Calculated properties

Si2H6* decomposition to SiH3SiH2* and H* on the (111) face of rhodium carrying 1.9 acetylacetonate groups per square nanometer, 1.57 nm² cell, acac: acetylacetonate by harmonic transition-state theory on r²SCAN+rVV10//rev-vdW-DF2 (remark: the same calculation in rev-vdW-DF2 missed its lab check on clean surfaces' barriers; a bond is so stretched that an adsorbate may be little more than its pieces; an adsorbed state may be short-lived; the saddle is mainly another motion than the bond's breaking; the slab's lower magnetic state isn't used) → log10 k_b (s⁻¹ per site, unit coverages) at 300 °C -33.2
bare CoSi2(111), ending in a Si-Co-Si trilayer, Cl atom (bonded to S; one of 2 alike) of intact adsorbed SOCl2, coverage 0.91 per nm² by r²SCAN on r²SCAN+rVV10 geometries (remark: at best metastable, as a reacted form is lower) → atoms-in-molecules (AIM) charge on Cl in the ground state -0.28 e, Bader charge of Cl with the core hole (hole charge included) 0.09 e, Bader electrons gained by the adsorbate upon core-hole creation (overestimates the charge transfer) 0.78